Computed values

With r2SCAN+rVV10 with HSE06 band edges, we obtain for P6322 Ni3N(0001) on R-3m Bi2Se3(0001) (remark: this method failed a lab check: a barrier's change between two metals on one substrate) a hole barrier of 0.89 eV.